Computed values

## HfNbMoS₆ in R3
DFT-LDA results
remark: not the ground state
DOS within ~0.2 eV of EF: 0.690 states/eV per atom
maximum local spin moment: 0.000 μB

## RhCo2Cu2Al5 in C2/m
TM results
DOS within ~0.2 eV of EF: 0.476 states/eV per atom

## YV2Ru3 in P4/mmm, at 12 GPa
DFT-LDA results
DOS within ~0.2 eV of EF: 0.886 states/eV per atom

## Sn₄N₂TeSe in P6̄m2
r2SCAN meta-GGA results
remark: doubtful
DOS within ~0.2 eV of EF: 0.374 states/eV per atom

## CaIrO3-type Fe₂O₃, (001)-plane biaxial strain: -2.4%
GGA-PBEsol results
DOS within ~0.2 eV of EF: 0.765 states/eV per atom
degree of spin polarisation around EF: -83.00 %
maximum local spin moment: 3.685 μB
measured: unstrained Fe2O3 (α, R-3c): ordered moment 4.9 μB (for Fe)

## MoFe₃ in P6₃/mmc
vdW-DF-cx results
DOS within ~0.2 eV of EF: 1.249 states/eV per atom
degree of spin polarisation around EF: -20.11 %
maximum local spin moment: 0.358 μB

## Zr₄Te₅S in C2/m, ε_biax = +3% in the (010) plane, all other strains zero
DFT-LDA results
remark: doubtful
DOS within ~0.2 eV of EF: 0.371 states/eV per atom

## TiSiGe in Amm2, -1.5% biaxial strain in the (010) plane
HISS results
DOS within ~0.2 eV of EF: 0.163 states/eV per atom
strain energy per atom: 6.271 meV atom⁻¹
average in-plane stress (tensile positive): -4.650 GPa

## Ta₂Ru₅Co in P4/mmm
BEEF-vdW results
DOS within ~0.2 eV of EF: 1.167 states/eV per atom

## NbRh₂ in I4/mmm
AM05 results
DOS within ~0.2 eV of EF: 1.085 states/eV per atom
mean magnitude of the group velocity on the Fermi surface: 4.428 10⁵ m/s

## Ba₂Pt₂Pd₂Sb₃ in I4̄m2
MS2 results
DOS within ~0.2 eV of EF: 0.435 states/eV per atom

## CdAg₃ in P6₃/mmc
MVS results
DOS within ~0.2 eV of EF: 0.241 states/eV per atom

## Ca₄Ni₄AlCd in Pmmm
AM05 results
remark: doubtful
DOS within ~0.2 eV of EF: 0.489 states/eV per atom

## Ni₅Si in P6̄2m
AM05 results
DOS within ~0.2 eV of EF: 1.239 states/eV per atom

## Cu4RuAl5 in P4/mmm
GGA-PBEsol results
DOS within ~0.2 eV of EF: 0.217 states/eV per atom
arithmetic mean of the Voigt and Reuss shear moduli: 67.31 GPa
VRH-averaged elastic modulus E: 174.9 GPa
elastic stiffness constant C11: 198.9 GPa
elastic stiffness constant C12: 122.0 GPa
elastic stiffness constant C13: 112.8 GPa

## TaC2 in P6/mmm
MS1 results
DOS within ~0.2 eV of EF: 0.423 states/eV per atom
mean magnitude of the group velocity on the Fermi surface: 8.160 10⁵ m/s

## perovskite-type YRh3B in Pm-3m
vdW-DF-cx results
DOS within ~0.2 eV of EF: 0.704 states/eV per atom

## InAlPSb in P3m1
PBEsol+D3(BJ) results
DOS within ~0.2 eV of EF: 0.116 states/eV per atom

## TiTaNb₂W₄ in C2/m
rMS-RPBEl results
DOS within ~0.2 eV of EF: 0.982 states/eV per atom

## Fe₅Co₂Ni in Cmm2, uniaxial [100] strain of -1%
GGA-PBEsol results
DOS within ~0.2 eV of EF: 1.149 states/eV per atom
degree of spin polarisation around EF: -32.73 %
maximum local spin moment: 2.398 μB
strain energy per atom: 0.350 meV atom⁻¹
stress along the uniaxial loading direction (positive for tension): -1.033 GPa

## Cd₃In in Pm3̄m, (001)-plane biaxial strain: +1.6%
GGA-PBEsol results
DOS within ~0.2 eV of EF: 0.346 states/eV per atom
mean magnitude of the group velocity on the Fermi surface: 14.00 10⁵ m/s
average in-plane stress (tensile positive): 1.386 GPa

## MnCu4Hg5 in P4/mmm
rSCAN results
DOS within ~0.2 eV of EF: 0.293 states/eV per atom
maximum local spin moment: 4.039 μB

## alpha-MoB₂ in P6/mmm
HSE06 hybrid DFT results
DOS within ~0.2 eV of EF: 0.395 states/eV per atom
mean magnitude of the group velocity on the Fermi surface: 7.844 10⁵ m/s

## LuRu₂GeSi in I4mm
GGA-PBEsol results
DOS within ~0.2 eV of EF: 0.540 states/eV per atom